Simulation summary

Q: What does RPBE give for one adsorbed Rh atom at a B-type step (triangular microfacet) of Rh(111) with an alternating Rh–Al step edge (remark: the adatom is metastable, as it's lower once it enters or rearranges the surface; the added element's arrangement is assumed)?
A: The energy at the lower step edge relative to the terrace is -0.834 eV.

Q: What does DD-RSH-CAM give for an iron substitutional on indium in InAs (remark: spin-orbit coupling matters here, and is left out; less sure for a partly filled d or f shell; this method missed its lab check)?
A: The acceptor ionization energy (0/-1) is 0.27 eV and the (0/-1) thermodynamic transition level below the conduction band edge is 0.27 eV.

Task: estimate the DFT-PBEsol result for Cl at the [1-210](10-11) STGB in hcp Ru (tilt axis [1-210], boundary plane (10-11)) (solute coverage of one atom per 0.66 nm²) (remark: the same calculation in r2SCAN missed its lab check).
Answer: ΔE_seg for the most stable segregation site, bulk Ru substitutional reference (negative = attractive) -0.71 eV

Q: What does HSE06 on r2SCAN geometries give for an In atom (bonded to 6 O at 2.09 to 2.24 Å) in reduced-density amorphous InGaZnO4 (ρ = 5.24 g cm⁻³) (defect-free, melt-quenched sample 6) (remark: such values missed their lab check, which had only other elements; a learned potential made the glass)?
A: The ¹¹⁵In C_Q is 153 MHz.

Q: What does r2SCAN on rescaled PBEsol geometries give for Pt (space group Fm-3m) (remark: not checked against measurements)?
A: The bulk ballistic conductance per unit area along [100] at 300 K is 2.07 ×10¹⁵ S/m².

Task: estimate the HSE06 ΔSCF on r2SCAN+rVV10 geometries result for a surface Hf atom (bonded to 6 O, and to O of the adsorbate; 3.0 Å below the adsorbate-free surface's top heavy atom) beside the adsorbed product of the step O-H* + MoO2Cl2 → O-MoO2Cl* + HCl on a-HfO2 functionalized with OH at 6.7 groups/nm² (adsorption density 0.84 nm⁻²) (remark: its lab check passed, but had no case like this; one small patch, and a learned potential made the glass; its calibration, in a metal, may not carry over; the product may have lower forms; less sure for a transition metal in a compound).
Answer: Hf 4f7/2 binding energy (referenced to the vacuum level of the adsorbate-free surface, calibrated to one measured line) 21.02 eV

Task: estimate the DFT-r2SCAN result for a niobium substitutional on silicon in low quartz (SiO2) (μ_tot(q = -1) = 2 μB, μ_tot(q = -2) = 1 μB) (remark: a lower electronic state was found; such energies were too low in their lab check).
Answer: vertical photoionisation energy for electron release from charge state -2 3.59 eV and E_em for hole capture at q = -2 (vertical, if radiative) 3.02 eV

Task: estimate the B3LYP-D4/C-PCM result for the breaking of the Si-N bond of the SiN_x model cluster Si(NHSiH3)(OH)2-NHSiH3 by the HF/H3O⁺ pair in water (associative reaction path, 1 M etchant as a preformed complex, 3 added explicit waters) (remark: this method missed its lab check; rough, as its top isn't a saddle; ωB97M-V's Si-N barriers are far below those from measured etch rates).
Answer: Gibbs free energy rise ΔG (25 °C, between the two barrier-defining points of ωB97M-V) 23.7 kJ mol⁻¹

Q: What does HISS + one-dimensional multiphonon theory with HSE06 coupling give for a vanadium substitutional on silicon in β-Si3N4 (μ_tot(q = -1) = 2 μB, μ_tot(q = -2) = 3 μB) (remark: other routes probably dominate; such values missed their lab check badly, and real capture can be far faster)?
A: The σ_n(T = 300 K) for direct multiphonon capture of an electron at a defect of charge -1 is 4.1e-21 cm².

Task: estimate the binary-encounter-Bethe (BEB) theory on Hartree-Fock orbitals with an ωB97M-V threshold result for gaseous Ni(PH3) (name: (phosphine)nickel) (remark: not checked against measurements; its ionization threshold is unsure; Hartree-Fock's electronic state may differ from DFT's).
Answer: k_iz (Maxwellian, T_e = 2 eV) 7.4e-16 m³/s, k_iz (Maxwellian, T_e = 3 eV) 3.5e-15 m³/s, k_iz (Maxwellian, T_e = 5 eV) 1.6e-14 m³/s and k_iz (Maxwellian, T_e = 10 eV) 6.8e-14 m³/s

Q: What does r2SCAN+rVV10//rev-vdW-DF2 give for Al(C2H5)Cl2 surface species on a RuAl(100) slab with aluminum termination (remark: the same calculation in rev-vdW-DF2 missed its lab check)?
A: The energy of adsorption (negative = exothermic) is -2.38 eV and the E_f (vs. Al(s), CH4(g), HCl(g), H2(g)) is -3.05 eV.

Q: What does r2SCAN + Landauer transport give for Mn at the Σ3 (111)[1-10] STGB in bcc Mo (substitutional solute on the Mo site, 2.91 atoms nm⁻²) (remark: this method missed its lab check on pure metals' clean boundaries; what a magnetic solute adds depends strongly on the functional; the functionals differ on the solute's moment; may not be converged)?
A: The specific resistance, ↑ spin channel only is 1.65 fΩ m² and the spin-down specific resistance is 1.66 fΩ m².

Task: estimate the ωB97M-V//ωB97X-D3(BJ) result for the gas-phase dissociation MnMe(CO)3 → MnMe(CO)2 + CO (remark: not checked against measurements; a ground state's spin is unsure).
Answer: bond dissociation energy (BDE) at 0 K 0.57 eV

Q: What does ωB97M-V/SMD//B3LYP-D4 give for the aqueous cleavage of the Si-O bond of SiH3-OSiH3 (a cluster model of hydrogen silsesquioxane) by HF2⁻ (3 further explicit waters, etchant at 1 mol/L, associative path) (remark: this method missed its lab check)?
A: The reactant-complex free energy at 25 °C, referenced to the free reactants is 34.0 kJ mol⁻¹, the Gibbs energy change at 25 °C on going from the separated reactants to transition state 1 (Si-F formation accompanied by 2 H transfers) is 60.6 kJ mol⁻¹, the G_rel of the intermediate (adduct, 25 °C, separated reactants as reference) is 32.0 kJ mol⁻¹, the relative Gibbs energy of TS2 at 25 °C (Si-O cleavage and 2 H transfers, separated reactants set to zero) is 45.2 kJ mol⁻¹ and the ΔG(separated reactants → product complex) at 25 °C is 4.4 kJ mol⁻¹.

Q: What does rev-vdW-DF2 give for an adlayer of acac on Al-terminated θ-CuAl2(001) (1.46 nm² cell, acac: acetylacetonate) (remark: not checked against measurements; the surface itself rearranges; a forced packing, past saturation)?
A: The adlayer formation energy per adsorbate at 4.8 nm⁻², from CH4(g), H2O(g) and H2(g) is 3.97 eV and the adlayer formation energy per adsorbate at 5.5 nm⁻², from CH4(g), H2O(g) and H2(g) is 4.80 eV.

Task: estimate the DD-r2SCAN result for a sulfur substitutional on oxygen in alpha-Al2O3 (space group R-3c) (spin state with total moment 1 μB for defect charge +3 and 0 μB for defect charge +2, metastable form of the defect at charge +3) (remark: one charge is never the lowest (negative U); such values missed their lab check).
Answer: relaxation energy in charge state +3, from the equilibrium geometry of charge state +2 1.50 eV, Huang–Rhys S of the final charge state +3 after a vertical transition at the geometry of charge state +2 32, effective phonon energy at charge +3, +3/+2 configuration coordinate 39 meV, relaxation energy in charge state +2, from the equilibrium geometry of charge state +3 2.11 eV, Huang–Rhys S of the final charge state +2 after a vertical transition at the geometry of charge state +3 42 and effective phonon energy at charge +2, +3/+2 configuration coordinate 45 meV

Q: What does CCSD(T)//ωB97X-D3(BJ) give for the reaction SiH2FBr(g) + e⁻ → SiH2Br⁺(g) + F(g) + 2e⁻ (remark: not checked against measurements)?
A: The thermochemical threshold at 0 K is 14.31 eV.

Task: estimate the DFT-HSE06 result for a magnesium interstitial defect in rutile GeO2 (space group P42/mnm).
Answer: shortest Mg–O bond length, q = +2 1.83 Å

Task: estimate the optB88-vdW//r2SCAN+rVV10 result for the reaction RuCp2 → C10H9Ru* + H* (by C-H scission; RuCp2 = bis(cyclopentadienyl)ruthenium) at a full inhibitor layer of aniline (bound by aniline → C6H6N* + ½ H2; 5.4 per nm²) on Cu(111) (clean surface) (surface cell area 1.48 nm²) (remark: not checked against measurements; a surface atom is drawn up, over an unknown barrier; from a constrained structure, not a true saddle).
Answer: apparent activation energy relative to the separated reactants 2.62 eV, energy barrier with respect to the adsorbed state 3.19 eV and transition-state energy difference between the inhibited and uninhibited surfaces (inhibited − uninhibited, each at its best site) 2.21 eV

Q: What does DFT-r2SCAN give for the oxygen-aluminum pair (O(C)–Al(C)) in cubic diamond (C) (charge-state-specific ground-state geometry)?
A: The lowest principal value of the defect elastic dipole, q = -1, Fermi energy at the valence-band maximum (expansion positive) is 10.0 eV, the intermediate principal value of the elastic dipole tensor (positive = expansive) for charge state -1, Fermi level at the VBM is 28.1 eV and the highest elastic dipole principal value for the defect with charge -1, Fermi level at the top of the valence band (expansion positive) is 59.4 eV.

Task: estimate the DFT-r2SCAN result for a nitrogen substitutional on carbon in 4H-SiC (4H polytype, +1 charge state, C site with 4 Si neighbors at 1.88–1.90 Å) (remark: such values missed their lab check; the frozen core may make Si's shifts 10 to 20% too large).
Answer: initial-state Si 2p BE shift vs. the perfect crystal (avg. of 4 atoms, 1.9 Å from defect center) 1.04 eV

Task: estimate the r2SCAN on r2SCAN+rVV10 geometries result for a Cl atom (bonded to Si and Co of the surface) of reacted BCl3 (split into BCl2 (on Co and Si) and Cl (on Co and Si)) on Si-terminated bare CoSi2(111) surface (outermost trilayer Si-Co-Si) (adsorption density 0.91 nm⁻²) (remark: other products may be lower).
Answer: Bader effective charge of chlorine in the ground state -0.66 e, Bader charge of Cl with the core hole (hole charge included) -0.09 e and Bader electrons gained by the adsorbate upon core-hole creation (overestimates the charge transfer) 0.49

Q: What does r2SCAN + transition-state theory with an assumed prefactor give for Re2Al (space group I4/mmm) (stoichiometric crystal) (remark: this method missed its lab check on diffusion in compounds; the path's top is no true saddle, so the barrier is a little low; a lower path may exist)?
A: The activation energy for net-transport (non-tracer) diffusion of Re in the basal plane at 300 °C is 4.84 eV, the log10 of the mass-transport (not tracer) diffusion coefficient of Re in cm²/s at 100 °C in the basal plane is -66.0, the log10 of the mass-transport (not tracer) diffusion coefficient of Re in cm²/s at 300 °C in the basal plane is -43.2, the log10 of the mass-transport (not tracer) diffusion coefficient of Re in cm²/s at 400 °C in the basal plane is -36.8, the pre-exponential factor of the net-transport (non-tracer) diffusion coefficient of Re in the basal plane is 0.3 cm²/s and the ΔV* for Re diffusion ⊥ c (net transport, not tracer) is 1.03 atomic volumes.

Task: estimate the rev-vdW-DF2//r2SCAN+rVV10 result for the reaction Ru(EtCp)2 → C14H17Ru* + H* (by C-H scission; Ru(EtCp)2 = bis(ethylcyclopentadienyl)ruthenium) at a full inhibitor layer of acetic acid (bound by AcOH → C2H3O2* + ½ H2; 7.4 per nm²), less one molecule per cell, on W(110) (clean surface) (surface cell area 1.48 nm²) (remark: not checked against measurements).
Answer: apparent activation energy relative to the separated reactants 1.58 eV, energy barrier with respect to the adsorbed state 1.94 eV, transition-state energy difference between the inhibited and uninhibited surfaces (inhibited − uninhibited, each at its best site) 5.03 eV and reaction energy with the products still adsorbed, referenced to the separated reactants 1.26 eV